Calculated properties

Cl on O's site in brannerite-type ZnV2O6 (C2/m) (site 4i at 0.35 0 0.89) was studied in r2SCAN with HSE06 band edges, where its ZPL energy for hole capture by the 0 charge state equals 2.38 eV, its relaxation energy for hole capture in charge state 0 equals 0.43 eV, its average vibrational quantum for hole capture by a center of charge 0 equals 92 meV, its lower bound on the Huang–Rhys factor S for hole capture in charge state 0 equals 4.7, its ΔEb (classical, nonradiative hole capture, q = 0) equals 2.20 eV and its photoluminescence peak energy for radiative recombination of a valence-band hole with the defect in charge state 0 equals 1.95 eV.